## SnBr2I2 (space group C2/c)
rVV10 results
formation enthalpy: -0.82 eV atom⁻¹

## InAl2AsPSb (space group C2)
N12 results
formation enthalpy: -0.18 eV atom⁻¹